Calculated properties

clean Pt(111), ordered monolayer of the carboxylic acid C12H24O2 (R-COOH → RCOO* + ½ H2, R = undecyl)
functional: rev-vdW-DF2
remark: this kind of calculation missed its lab check
energetically most favorable coverage on a per-molecule basis (out of 3.75, 4.28 and 5): 3.75 molecules/nm²

clean Al(111), ordered monolayer of the phosphonic acid C8H19O3P (R-PO(OH)2 → RPO3H* + ½ H2, R = octyl)
functional: BEEF-vdW on rev-vdW-DF2 geometries
remark: this kind of calculation missed its lab check
energetically most favorable coverage on a per-molecule basis (out of 3.63, 4.15 and 4.84): 3.63 molecules/nm²